Relaxed structures from a DFT study of these cases:
- RuO4 adsorbed on a full inhibitor layer of thiophene (bound by thiophene → C4H3S* + ½ H2; 4.7 per nm²) on bare Cu(111)
- the reaction RuO4 → RuO4* (between the inhibitors) at a full inhibitor layer of thiophene (bound by thiophene → C4H3S* + ½ H2; 4.7 per nm²) on bare Cu(111)
- the reaction [C4H2S]H* + RuO4 → [C4H2S]ORuO2(OH)* at a full inhibitor layer of thiophene (bound by thiophene → C4H3S* + ½ H2; 4.7 per nm²) on bare Cu(111)
- RuO4 adsorbed on a full inhibitor layer of thiophene (bound by thiophene → C4H3S* + ½ H2; 4.7 per nm²), less one molecule per cell, on bare Cu(111)

They can include metastable forms and reference structures, such as a clean host or a free molecule. Learned potentials proposed many of the starting structures, and made any amorphous part.

A slab (C28Cu108H21O4RuS7), relaxed in r2SCAN+rVV10 with the first 54 atoms held:
169
Lattice="13.0813 0 0 -6.5407 11.3288 0 0 0 27.5" pbc="T T F"
Cu 2.907 0 6
Cu 7.267 0 6
Cu 11.628 0 6
Cu 0.727 1.259 6
Cu 5.087 1.259 6
Cu 9.448 1.259 6
Cu -1.454 2.518 6
Cu 2.907 2.518 6
Cu 7.267 2.518 6
Cu 0.727 3.776 6
Cu 5.087 3.776 6
Cu 9.448 3.776 6
Cu -1.454 5.035 6
Cu 2.907 5.035 6
Cu 7.267 5.035 6
Cu -3.634 6.294 6
Cu 0.727 6.294 6
Cu 5.087 6.294 6
Cu -1.454 7.553 6
Cu 2.907 7.553 6
Cu 7.267 7.553 6
Cu -3.634 8.811 6
Cu 0.727 8.811 6
Cu 5.087 8.811 6
Cu -5.814 10.07 6
Cu -1.453 10.07 6
Cu 2.907 10.07 6
Cu 1.454 0 8.055
Cu 5.814 0 8.055
Cu 10.174 0 8.055
Cu -0.727 1.259 8.055
Cu 3.634 1.259 8.055
Cu 7.994 1.259 8.055
Cu 1.454 2.518 8.055
Cu 5.814 2.518 8.055
Cu 10.174 2.518 8.055
Cu -0.727 3.776 8.055
Cu 3.634 3.776 8.055
Cu 7.994 3.776 8.055
Cu -2.907 5.035 8.055
Cu 1.454 5.035 8.055
Cu 5.814 5.035 8.055
Cu -0.727 6.294 8.055
Cu 3.634 6.294 8.055
Cu 7.994 6.294 8.055
Cu -2.907 7.553 8.055
Cu 1.454 7.553 8.055
Cu 5.814 7.553 8.055
Cu -5.087 8.811 8.055
Cu -0.727 8.811 8.055
Cu 3.634 8.811 8.055
Cu -2.907 10.07 8.055
Cu 1.454 10.07 8.055
Cu 5.814 10.07 8.055
Cu 2.166 1.234 10.074
Cu 6.531 1.248 10.079
Cu 10.892 1.28 10.118
Cu -0.004 2.482 10.094
Cu 4.364 2.501 10.073
Cu 8.713 2.482 10.148
Cu 2.167 3.772 10.056
Cu 6.525 3.759 10.089
Cu 10.893 3.771 10.097
Cu -0.01 5.046 10.118
Cu 4.392 5.028 10.149
Cu 8.716 5.028 10.071
Cu -2.171 6.275 10.136
Cu 2.174 6.29 10.077
Cu 6.529 6.303 10.078
Cu -0.015 7.53 10.119
Cu 8.692 7.564 10.134
Cu -2.194 8.794 10.071
Cu 2.203 8.806 10.133
Cu 6.533 8.806 10.116
Cu -4.355 10.049 10.137
Cu -0.013 10.048 10.072
Cu 4.347 10.045 10.099
Cu 2.185 11.314 10.082
Cu 6.534 11.314 10.088
Cu 4.331 0.006 10.171
Cu 4.331 7.527 10.151
Cu 2.891 2.525 12.018
Cu 7.247 5.013 12.045
Cu 7.241 2.485 12.147
Cu 0.755 3.757 12.062
Cu 9.371 3.789 12.111
Cu 2.912 4.989 12.06
Cu 9.412 6.262 12.08
Cu 0.718 8.835 12.074
Cu 5.054 8.826 12.141
Cu 7.233 10.046 12.147
Cu -1.454 10.05 12.111
Cu 0.682 11.31 12.054
Cu 5.091 11.323 12.058
Cu 2.879 0.04 12.224
Cu 0.714 1.223 12.175
Cu 9.436 1.213 12.221
Cu 5.101 1.258 12.2
Cu -1.391 2.518 12.172
Cu 5.049 3.728 12.216
Cu -1.452 5.012 12.218
Cu 0.742 6.275 12.208
Cu 5.114 6.251 12.227
Cu 2.848 7.517 12.245
Cu -1.441 7.564 12.182
Cu 7.243 7.55 12.214
Cu -3.612 8.797 12.206
Cu 2.893 10.078 12.226
C 1.725 0.342 13.836
C -1.47 3.617 13.82
C 5.948 7.069 13.847
C -2.36 8.645 13.798
C 5.402 2.688 13.876
C 1.811 6.731 13.876
C 2.991 11.245 13.865
H 1.616 2.462 14.373
S 9.957 3.388 14.363
H -1.714 10.643 14.438
H 11.627 0.116 14.46
H 3.775 1.386 14.522
H 7.772 6.082 14.53
C 1.393 1.436 14.65
H 0.579 8.377 14.608
S 2.696 5.474 14.722
S -2.596 7.173 14.704
S 4.828 8.134 14.669
C -1.921 9.613 14.714
S -5.247 10.229 14.726
C 10.584 0.099 14.767
C 4.679 1.912 14.788
S 6.732 3.385 14.762
H 0.289 4.419 14.822
C 6.953 6.749 14.766
S 1.512 11.306 14.795
C -0.766 4.178 14.886
C 1.198 7.52 14.853
C 0.823 1.109 15.899
C 10.218 4.187 15.9
C -1.516 4.469 16.043
C 6.811 7.337 16.043
C -1.801 9.169 16.044
C 10.203 0.286 16.109
C 5.193 1.888 16.103
C 5.69 8.123 16.142
C -5.841 11.086 16.083
C 6.323 2.652 16.249
C 1.44 7.127 16.185
C -2.14 7.847 16.205
C 8.84 0.247 16.284
C 2.243 6.017 16.277
H 0.534 1.845 16.639
O 9.187 4.406 16.685
H 10.897 0.468 16.92
H 4.727 1.348 16.918
H -1.108 4.912 16.943
H 7.505 7.179 16.861
H -1.485 9.805 16.862
H 1.036 7.643 17.047
H 5.312 8.649 17.007
H 6.876 10.561 16.952
H 6.908 2.82 17.141
H -2.15 7.258 17.113
H 8.288 0.371 17.204
H 2.595 5.515 17.167
H 7.332 5.044 17.686
Ru 9.443 4.415 18.6
O 7.637 4.984 18.606
O -2.537 5.679 18.912
O 9.637 2.824 19.144

A slab (C28Cu108H21O4RuS7, net moment 0.6 μB), relaxed in r2SCAN+rVV10 with the first 54 atoms held:
169
Lattice="13.0813 0 0 -6.5407 11.3288 0 0 0 27.5" pbc="T T F"
Cu 2.907 0 6
Cu 7.267 0 6
Cu 11.628 0 6
Cu 0.727 1.259 6
Cu 5.087 1.259 6
Cu 9.448 1.259 6
Cu -1.454 2.518 6
Cu 2.907 2.518 6
Cu 7.267 2.518 6
Cu 0.727 3.776 6
Cu 5.087 3.776 6
Cu 9.448 3.776 6
Cu -1.454 5.035 6
Cu 2.907 5.035 6
Cu 7.267 5.035 6
Cu -3.634 6.294 6
Cu 0.727 6.294 6
Cu 5.087 6.294 6
Cu -1.454 7.553 6
Cu 2.907 7.553 6
Cu 7.267 7.553 6
Cu -3.634 8.811 6
Cu 0.727 8.811 6
Cu 5.087 8.811 6
Cu -5.814 10.07 6
Cu -1.453 10.07 6
Cu 2.907 10.07 6
Cu 1.454 0 8.055
Cu 5.814 0 8.055
Cu 10.174 0 8.055
Cu -0.727 1.259 8.055
Cu 3.634 1.259 8.055
Cu 7.994 1.259 8.055
Cu 1.454 2.518 8.055
Cu 5.814 2.518 8.055
Cu 10.174 2.518 8.055
Cu -0.727 3.776 8.055
Cu 3.634 3.776 8.055
Cu 7.994 3.776 8.055
Cu -2.907 5.035 8.055
Cu 1.454 5.035 8.055
Cu 5.814 5.035 8.055
Cu -0.727 6.294 8.055
Cu 3.634 6.294 8.055
Cu 7.994 6.294 8.055
Cu -2.907 7.553 8.055
Cu 1.454 7.553 8.055
Cu 5.814 7.553 8.055
Cu -5.087 8.811 8.055
Cu -0.727 8.811 8.055
Cu 3.634 8.811 8.055
Cu -2.907 10.07 8.055
Cu 1.454 10.07 8.055
Cu 5.814 10.07 8.055
Cu 2.166 1.234 10.074
Cu 6.531 1.248 10.079
Cu 10.892 1.28 10.117
Cu -0.003 2.481 10.093
Cu 4.364 2.501 10.073
Cu 8.712 2.482 10.148
Cu 2.167 3.772 10.057
Cu 6.525 3.758 10.089
Cu 10.893 3.771 10.097
Cu -0.01 5.046 10.118
Cu 4.392 5.028 10.148
Cu 8.716 5.028 10.07
Cu -2.171 6.275 10.136
Cu 2.175 6.29 10.077
Cu 6.529 6.303 10.078
Cu -0.014 7.53 10.119
Cu 8.692 7.564 10.134
Cu -2.194 8.793 10.071
Cu 2.203 8.806 10.133
Cu 6.533 8.807 10.116
Cu -4.355 10.049 10.137
Cu -0.013 10.048 10.073
Cu 4.348 10.044 10.099
Cu 2.186 11.315 10.083
Cu 6.534 11.314 10.088
Cu 4.332 0.006 10.171
Cu 4.332 7.527 10.15
Cu 2.89 2.525 12.018
Cu 7.245 5.014 12.045
Cu 7.24 2.485 12.148
Cu 0.755 3.756 12.063
Cu 9.37 3.791 12.108
Cu 2.911 4.989 12.061
Cu 9.411 6.263 12.08
Cu 0.719 8.835 12.074
Cu 5.055 8.827 12.142
Cu -1.454 10.049 12.112
Cu 7.233 10.047 12.148
Cu 0.683 11.31 12.056
Cu 5.09 11.323 12.058
Cu 2.88 0.04 12.223
Cu 0.715 1.223 12.174
Cu 9.437 1.214 12.22
Cu 5.101 1.257 12.2
Cu -1.389 2.516 12.167
Cu 5.048 3.729 12.215
Cu -1.451 5.013 12.217
Cu 0.743 6.275 12.208
Cu 5.114 6.251 12.226
Cu 2.85 7.517 12.242
Cu -1.44 7.563 12.182
Cu 7.243 7.551 12.214
Cu -3.613 8.799 12.205
Cu 2.894 10.077 12.226
C 1.725 0.343 13.834
C -1.466 3.621 13.809
C 5.95 7.071 13.844
C -2.36 8.644 13.794
C 5.405 2.683 13.872
C 1.817 6.736 13.873
C 2.998 11.244 13.862
S 9.957 3.388 14.346
H 1.62 2.463 14.371
H -1.716 10.637 14.448
H 11.633 0.123 14.46
H 3.78 1.378 14.517
H 7.77 6.08 14.532
C 1.395 1.438 14.648
H 0.586 8.383 14.605
S 2.697 5.475 14.718
S -2.595 7.165 14.691
S 4.83 8.139 14.663
C -1.923 9.606 14.717
S -5.247 10.231 14.725
C 10.59 0.108 14.764
C 4.683 1.907 14.784
S 6.731 3.388 14.759
H 0.284 4.422 14.826
C 6.953 6.75 14.765
C 1.203 7.524 14.85
S 1.517 11.311 14.789
C -0.771 4.179 14.883
C 0.827 1.111 15.899
C 10.206 4.185 15.888
C -1.528 4.465 16.036
C 6.81 7.339 16.041
C -1.804 9.152 16.044
C 10.205 0.308 16.104
C 5.194 1.889 16.1
C 5.691 8.128 16.138
C -5.838 11.089 16.083
C 6.32 2.657 16.247
C 1.438 7.126 16.181
C -2.142 7.829 16.196
C 8.842 0.268 16.277
C 2.239 6.014 16.273
H 0.541 1.848 16.64
O 9.173 4.394 16.665
H 10.897 0.499 16.914
H 4.727 1.351 16.916
H -1.126 4.905 16.941
H 7.498 7.176 16.862
H -1.49 9.783 16.867
H 1.032 7.64 17.043
H 5.311 8.654 17.001
H 6.882 10.565 16.954
H 6.901 2.834 17.141
H -2.155 7.233 17.101
H 8.289 0.401 17.194
H 2.586 5.509 17.163
H 7.32 5.035 17.663
Ru 9.432 4.422 18.593
O 7.621 4.993 18.584
O -2.537 5.691 18.877
O 9.642 2.842 19.173

A slab (C24Cu108H18O4RuS6), relaxed in r2SCAN+rVV10 with the first 54 atoms held:
161
Lattice="13.0813 0 0 -6.5407 11.3288 0 0 0 25" pbc="T T F"
Cu 2.907 0 6
Cu 7.267 0 6
Cu 11.628 0 6
Cu 0.727 1.259 6
Cu 5.087 1.259 6
Cu 9.448 1.259 6
Cu -1.454 2.518 6
Cu 2.907 2.518 6
Cu 7.267 2.518 6
Cu 0.727 3.776 6
Cu 5.087 3.776 6
Cu 9.448 3.776 6
Cu -1.454 5.035 6
Cu 2.907 5.035 6
Cu 7.267 5.035 6
Cu -3.634 6.294 6
Cu 0.727 6.294 6
Cu 5.087 6.294 6
Cu -1.454 7.553 6
Cu 2.907 7.553 6
Cu 7.267 7.553 6
Cu -3.634 8.811 6
Cu 0.727 8.811 6
Cu 5.087 8.811 6
Cu -5.814 10.07 6
Cu -1.453 10.07 6
Cu 2.907 10.07 6
Cu 1.454 0 8.056
Cu 5.814 0 8.056
Cu 10.174 0 8.056
Cu -0.727 1.259 8.056
Cu 3.634 1.259 8.056
Cu 7.994 1.259 8.056
Cu 1.454 2.518 8.056
Cu 5.814 2.518 8.056
Cu 10.174 2.518 8.056
Cu -0.727 3.776 8.056
Cu 3.634 3.776 8.056
Cu 7.994 3.776 8.056
Cu -2.907 5.035 8.056
Cu 1.454 5.035 8.056
Cu 5.814 5.035 8.056
Cu -0.727 6.294 8.056
Cu 3.634 6.294 8.056
Cu 7.994 6.294 8.056
Cu -2.907 7.553 8.056
Cu 1.454 7.553 8.056
Cu 5.814 7.553 8.056
Cu -5.087 8.811 8.056
Cu -0.727 8.811 8.056
Cu 3.634 8.811 8.056
Cu -2.907 10.07 8.056
Cu 1.454 10.07 8.056
Cu 5.814 10.07 8.056
Cu 2.187 1.241 10.062
Cu 6.523 1.236 10.088
Cu -0.043 2.53 10.076
Cu 4.346 2.506 10.093
Cu 8.716 2.47 10.098
Cu 2.168 3.771 10.092
Cu 6.513 3.759 10.072
Cu 10.898 3.761 10.107
Cu 0.004 5.042 10.144
Cu 8.708 5.027 10.057
Cu -2.174 6.27 10.105
Cu 2.177 6.284 10.082
Cu 6.523 6.296 10.092
Cu -0.003 7.528 10.101
Cu 4.345 7.534 10.146
Cu 8.702 7.564 10.127
Cu -2.186 8.796 10.079
Cu 2.207 8.797 10.118
Cu 6.537 8.8 10.122
Cu -4.355 10.049 10.108
Cu -0.019 10.056 10.105
Cu 4.342 10.058 10.124
Cu 2.169 11.307 10.094
Cu 6.519 11.296 10.062
Cu 10.889 1.272 10.167
Cu 4.373 5.033 10.171
Cu -2.171 11.321 10.171
Cu 0.69 1.252 11.95
Cu 7.26 4.981 12.048
Cu 2.937 -0.001 12.135
Cu 2.918 2.514 12.106
Cu 7.261 2.495 12.072
Cu 9.373 3.738 12.057
Cu 0.704 3.791 12.136
Cu 2.892 5.029 12.115
Cu 9.425 6.231 12.065
Cu -1.422 7.508 12.12
Cu 0.708 8.795 12.055
Cu 5.078 8.835 12.145
Cu 7.279 10.022 12.149
Cu 0.639 11.318 12.123
Cu 5.067 11.289 12.126
Cu 9.351 1.209 12.215
Cu 5.088 1.288 12.237
Cu 5.053 3.739 12.192
Cu -1.476 5.019 12.203
Cu 0.746 6.277 12.222
Cu 2.873 7.534 12.206
Cu 7.294 7.528 12.187
Cu -3.602 8.751 12.186
Cu -1.48 9.996 12.212
Cu 2.881 10.067 12.209
Cu 5.134 6.254 12.258
Cu 11.525 2.588 12.374
O 12.28 1.104 13.523
O 1.481 2.543 13.461
O -4.976 11.164 13.523
C 5.905 7.166 13.834
C 2.416 11.086 13.847
C 5.152 2.519 13.883
C -1.651 4.059 13.944
C 2.185 6.649 13.851
C -2.563 8.943 13.869
H 7.855 6.341 14.402
C 7.14 7.151 14.507
S 4.993 8.519 14.509
S 0.841 10.656 14.503
Ru 0.767 1.178 14.62
S 6.501 3.335 14.644
S 3.143 5.414 14.649
H 0.553 7.9 14.576
H -2.589 10.99 14.605
H 10.61 0.89 14.699
H 3.323 1.685 14.713
S 9.847 4.066 14.675
S -2.273 7.42 14.681
C 9.599 0.521 14.825
H 0.348 4.082 14.805
C 1.254 7.105 14.79
C -2.429 9.946 14.829
C 4.267 2.179 14.905
C -0.719 4.063 14.981
C 7.332 8.197 15.454
C 6.263 9.038 15.549
C 7.602 0.18 15.972
C 8.845 0.75 15.998
H 8.234 8.312 16.042
C 2.284 5.513 16.122
C 1.318 6.482 16.053
C -2.097 9.498 16.126
C 4.656 2.564 16.204
C 5.862 3.222 16.225
C -1.973 8.134 16.206
H 6.138 9.894 16.196
O 0.841 1.157 16.294
C -1.273 4.072 16.28
C 10.436 4.071 16.283
H 6.834 0.192 16.73
H 9.222 1.318 16.84
H 0.677 6.748 16.884
H 2.556 4.888 16.96
H -1.988 10.16 16.977
H 4.056 2.373 17.085
H 6.378 3.652 17.07
H 9.765 4.065 17.129
H -1.766 7.524 17.073
H -0.674 4.063 17.182

A slab (C24Cu108H18O4RuS6), relaxed in r2SCAN+rVV10 with the first 54 atoms held:
161
Lattice="13.0813 0 0 -6.5407 11.3288 0 0 0 25" pbc="T T F"
Cu 2.907 0 6
Cu 7.267 0 6
Cu 11.628 0 6
Cu 0.727 1.259 6
Cu 5.087 1.259 6
Cu 9.448 1.259 6
Cu -1.454 2.518 6
Cu 2.907 2.518 6
Cu 7.267 2.518 6
Cu 0.727 3.776 6
Cu 5.087 3.776 6
Cu 9.448 3.776 6
Cu -1.454 5.035 6
Cu 2.907 5.035 6
Cu 7.267 5.035 6
Cu -3.634 6.294 6
Cu 0.727 6.294 6
Cu 5.087 6.294 6
Cu -1.454 7.553 6
Cu 2.907 7.553 6
Cu 7.267 7.553 6
Cu -3.634 8.811 6
Cu 0.727 8.811 6
Cu 5.087 8.811 6
Cu -5.814 10.07 6
Cu -1.453 10.07 6
Cu 2.907 10.07 6
Cu 1.454 0 8.056
Cu 5.814 0 8.056
Cu 10.174 0 8.056
Cu -0.727 1.259 8.056
Cu 3.634 1.259 8.056
Cu 7.994 1.259 8.056
Cu 1.454 2.518 8.056
Cu 5.814 2.518 8.056
Cu 10.174 2.518 8.056
Cu -0.727 3.776 8.056
Cu 3.634 3.776 8.056
Cu 7.994 3.776 8.056
Cu -2.907 5.035 8.056
Cu 1.454 5.035 8.056
Cu 5.814 5.035 8.056
Cu -0.727 6.294 8.056
Cu 3.634 6.294 8.056
Cu 7.994 6.294 8.056
Cu -2.907 7.553 8.056
Cu 1.454 7.553 8.056
Cu 5.814 7.553 8.056
Cu -5.087 8.811 8.056
Cu -0.727 8.811 8.056
Cu 3.634 8.811 8.056
Cu -2.907 10.07 8.056
Cu 1.454 10.07 8.056
Cu 5.814 10.07 8.056
Cu 2.187 1.241 10.061
Cu 6.523 1.236 10.088
Cu -0.043 2.53 10.075
Cu 4.345 2.506 10.092
Cu 8.716 2.47 10.099
Cu 2.168 3.771 10.092
Cu 6.513 3.758 10.072
Cu 10.898 3.761 10.107
Cu 0.004 5.042 10.144
Cu 8.708 5.027 10.057
Cu -2.173 6.27 10.106
Cu 2.177 6.284 10.082
Cu 6.523 6.296 10.092
Cu -0.003 7.527 10.102
Cu 4.345 7.534 10.146
Cu 8.701 7.563 10.126
Cu -2.186 8.795 10.079
Cu 2.207 8.797 10.119
Cu 6.536 8.799 10.122
Cu -4.355 10.048 10.107
Cu -0.018 10.056 10.105
Cu 4.341 10.058 10.125
Cu 2.17 11.307 10.093
Cu 6.519 11.296 10.062
Cu 10.89 1.272 10.167
Cu 4.373 5.032 10.172
Cu -2.171 11.321 10.169
Cu 0.688 1.254 11.949
Cu 7.26 4.98 12.048
Cu 2.918 2.514 12.103
Cu 7.262 2.495 12.075
Cu 9.375 3.739 12.057
Cu 0.705 3.791 12.136
Cu 2.891 5.029 12.114
Cu 9.425 6.23 12.065
Cu -1.422 7.509 12.124
Cu 0.708 8.797 12.057
Cu 5.077 8.834 12.146
Cu 7.28 10.022 12.147
Cu -3.604 11.327 12.133
Cu 0.641 11.318 12.121
Cu 5.067 11.288 12.126
Cu 9.352 1.208 12.216
Cu 5.087 1.286 12.237
Cu 5.053 3.737 12.192
Cu -1.475 5.018 12.203
Cu 0.747 6.277 12.221
Cu 2.873 7.534 12.207
Cu 7.294 7.528 12.187
Cu -3.602 8.751 12.184
Cu -1.478 9.998 12.21
Cu 2.879 10.068 12.211
Cu 5.134 6.252 12.258
Cu 11.526 2.587 12.375
O 12.287 1.102 13.522
O 1.485 2.542 13.46
O -4.974 11.16 13.522
C 5.905 7.165 13.833
C 2.418 11.094 13.85
C 5.156 2.531 13.881
C -1.643 4.051 13.943
C 2.185 6.647 13.852
C -2.564 8.938 13.867
H 7.856 6.342 14.399
C 7.14 7.151 14.505
S 4.991 8.516 14.512
S 0.848 10.661 14.516
Ru 0.775 1.177 14.619
S 6.522 3.311 14.647
S 3.143 5.411 14.649
H 0.56 7.905 14.581
H -2.589 10.987 14.601
H 10.626 0.878 14.7
H 3.321 1.706 14.708
S 9.856 4.058 14.676
S -2.269 7.417 14.68
C 9.616 0.509 14.832
H 0.357 4.087 14.802
C 1.26 7.108 14.794
C -2.426 9.943 14.825
C 4.274 2.182 14.902
C -0.71 4.068 14.979
C 7.332 8.197 15.453
C 6.261 9.036 15.55
C 7.632 0.155 15.998
C 8.877 0.721 16.019
H 8.234 8.311 16.042
C 2.292 5.517 16.126
C 1.329 6.489 16.059
C -2.088 9.497 16.121
C 4.68 2.532 16.206
C 5.895 3.171 16.231
C -1.961 8.133 16.202
H 6.135 9.889 16.201
O 0.852 1.166 16.292
C -1.263 4.088 16.278
C 10.446 4.081 16.283
H 6.874 0.155 16.765
H 9.268 1.271 16.867
H 0.693 6.759 16.892
H 2.566 4.894 16.964
H -1.974 10.159 16.971
H 4.085 2.329 17.088
H 6.426 3.572 17.081
H 9.776 4.082 17.13
H -1.748 7.524 17.069
H -0.662 4.089 17.18
